[r²SCAN] Ac2O3 [P-3m1]: high-frequency relative permittivity = 4.19, lowest Γ-point optical vibrational wavenumber = 80 cm-1, highest zone-centre vibrational frequency including the LO shift = 520 cm-1